DFT results

Compound; Space group; System; Functional; Result
Ti2Nb7WSe16; P-6m2; -; r²SCAN+rVV10; "theoretical density 6.78 g/cm3; E_compound − E_competing phases 11 meV per atom; crystal binding energy relative to isolated atoms 5.25 eV atom⁻¹; density of states at the Fermi level 0.23 per eV per atom"
CoGaSb₂; Pm, #6; -; r²SCAN+rVV10; volume 22.7 Å³ per atom
O₉YZr₄; P1, #1; -; r2SCAN; volume 12.3 Å³ per atom
Cr₆Ge₆HfTi₅; P2₁/m, #11; -; r2SCAN; bulk elastic modulus 117 GPa
F₆H₃MoN; Cm, #8; -; r²SCAN+rVV10; "shear elastic modulus 5 GPa; Young's modulus of elasticity 15 GPa"
CuBO3; R-3c; -; r²SCAN+U; volume 8.5 Å³ per atom
FePd₃Si₂; P2₁/m, #11; double counting: fixed, bands: pbesol, kelvin: 600; PBEsol+DMFT at 600 K with a fixed double counting; relative DMFT spectral weight of the magnetic ions at the poorer gap edge (taken as 0 for no gap or a gap set by a wide band) 0.00 %
Cr2Mn3H5; I4/mmm; double counting: fixed, bands: r2scan, kelvin: 600; r²SCAN+DMFT at 600 K with a fixed double counting; relative DMFT spectral weight of the magnetic ions at the poorer gap edge (taken as 0 for no gap or a gap set by a wide band) 0.00 %